First-principles data

Within r²SCAN, Ag3CuSb3Se8 in R-3m is found to have a net spin moment of 0.1 μ_B/atom.

KTlIn2I8 (potassium thallium indium iodide) in No. 119 was studied in r²SCAN+rVV10, where its barycentre of the filled part of the In 5s band referenced to the valence band edge Ev equals -5.58 eV, its 5p orbital population per In atom (occupied states) equals 1.6, its 5p orbital population per I atom (occupied states) equals 5.3 and its barycentre of the filled part of the I 5p band referenced to the valence band edge Ev equals -0.98 eV.

Within r²SCAN, the Ti-Au-Ga compound Ti12AuGa3 in No. 47 is found to have a density of states at the Fermi level of 0.65 per eV per atom.

La3CuSe6 (lanthanum copper selenide) in No. 11 was studied in r²SCAN+SOC, where its magnitude of the valence-band spin splitting equals 0.00 meV, its α (VB spin splitting) equals 0.00 eV Å, its conduction band spin-splitting energy equals 0.00 meV and its k-linear conduction-band spin-splitting coefficient equals 0.00 eV Å.